DFT results

HSE06-D3(BJ)//r2SCAN+rVV10 run on Si(110), with one H on each top Si atom, reaction Si-H* + GeH4 → Si-GeH3* + H2, 1.25 nm² cell (remark: not checked against measurements) finished: reaction energy (from the separated reactants to the separated products, with the product in its lowest form found) = -0.33 eV
transition-state theory on ωB97M(2)//PBE0-D3(BJ) run on gas-phase reaction Mo(OEt)6 → Mo(OH)(OEt)5 + C2H4 (remark: not checked against measurements) finished: log10 of the HPL rate constant k∞ in s⁻¹ at 200 °C = -13.8, log10 of the HPL rate constant k∞ in s⁻¹ at 300 °C = -9.0, log10 of the HPL rate constant k∞ in s⁻¹ at 400 °C = -5.6
transition-state theory on rev-vdW-DF2//r2SCAN+rVV10 run on amorphous HfO2 with 6.7 OH per nm², H2O adsorbed on a full inhibitor layer of acetylacetone (enol) (bound by Hacac + OH* → C5H7O2* + H2O; 3.3 per nm²), 1.19 nm² cell, gas at 10 Pa (remark: r2SCAN+rVV10 missed its lab check on layers' densities and losses; one patch of a glass that a learned potential made) finished: log10 of the equilibrium fractional coverage by the intact molecule at 250 °C, ignoring reactions = -4.7
HSE06 on r2SCAN geometries run on ZnO (P63mc) with Be on 6.25% of the Zn sites (2.6×10²¹ cm⁻³), periodic array of neutral dopants, at the undoped r2SCAN lattice, no spin-orbit coupling (remark: this method missed its lab check) finished: calculated shift in bandgap energy from the undoped to the doped crystal (host-like band edges) = 0.089 eV
transition-state theory on r2SCAN+rVV10 run on amorphous SiO2 with a methylated surface, used as a model of SiOCH, having 2.8 Si-CH3 and 1.4 OH per square nanometer, reaction BuCCH → C6H9* + H* (by C-H scission, opening one of the surface's Si-O bonds; BuCCH = 1-hexyne), in-plane cell area 1.45 nm², pressure of the gas 10 Pa (remark: this method missed its lab check on sticking probabilities; one patch of a glass that a learned potential made; the slab may have a lower form; with estimated vibrations) finished: log₁₀ of the Arrhenius prefactor for the surface reaction starting from the adsorbed state, in s⁻¹, at 250 °C = 12.0, common logarithm of the forward reaction rate coefficient (per second, from the adsorbed state) at 250 °C = -10.2
rev-vdW-DF2 run on Al(CH3)2Cl2(ads) → Al(CH3)Cl2(ads) + CH3(ads) on Al-terminated theta-CuAl2(001) finished: aluminum-carbon distance in the activated complex (bond being broken) = 2.59 Å, magnitude of the imaginary vibrational wavenumber at the saddle point, slab kept rigid = 15 1/cm, net Bader charge of the adsorbate at the transition state = -1.48 e, ZPE(TS) − ZPE(reactant state) = 0.00 eV
r2SCAN + harmonic transition-state theory run on V_O near the a-HfO2/a-InGaZn4O7 interface, 6.7 Å into the amorphous InGaZn4O7 from interface 1, total charge 0, reaction: the O vacancy + H2 → 2 H on its cations (remark: one path at one site in one model; only H's modes are counted; no tunnelling; not checked against measurements) finished: KIE (k_H/k_D) of the forward reaction at 125 °C = 3.6, KIE (k_H/k_D) of the forward reaction at 400 °C = 2.6, reverse-rate isotope ratio, H over D, at T = 125 °C = 2.4, reverse-rate isotope ratio, H over D, at T = 400 °C = 1.8
harmonic transition-state theory on r2SCAN+rVV10//rev-vdW-DF2 run on the reaction Ru(C2H5)* → Ru(C2H4)* + H* on Ru(10-15) (remark: the same calculation in rev-vdW-DF2 missed its lab check on barriers; the barrier may be too low, as DFT didn't follow the whole path) finished: lg(k_fwd/s⁻¹) at 200 °C = 11.1, lg(k_fwd/s⁻¹) at 300 °C = 11.5, lg(k_fwd/s⁻¹) at 400 °C = 11.9, log₁₀(k_−1/s⁻¹), reverse step, per site with θ = 1 for each reacting adsorbate, T = 300 °C = 6.7